Calculated properties

With DFT (PBEsol), we obtain for cubic perovskite CsVF3 a magnetic moment per atom of 0.00 Bohr magnetons per atom.